DFT results

| Crystal | Space group | Theory | Remark | E_f [eV atom⁻¹] |
|---|---|---|---|---|
| Al2Au4CaSr | C2/m | PET-OMat-S (machine-learned potential) | - | -0.66 |
| CaBaSb | P4/nmm | r2SCAN+D3(BJ)+SOC | - | -1.03 |
| MoHfN2 | Pnma | PET-OMAD-S (machine-learned potential) | - | -1.31 |
| Pd4RhY5 | P4/mmm | TM | doubtful: it includes the strain energy of another functional's geometry | -0.78 |
| Ga2ZnMgBa | I-4m2 | r2SCAN+D3(BJ) | doubtful: it includes the strain energy of another functional's geometry | -0.38 |
| PdCs2Te2 | Pbam | AM05 | - | -0.79 |
| Ga2Cr3Mn | Amm2 | DFT-PBEsol | - | -0.10 |
| La3Zn2CdGa9 | F222 | DFT-PBEsol | doubtful: it relaxed to a cell whose proportions differ from the given one's by over 8% | -0.53 |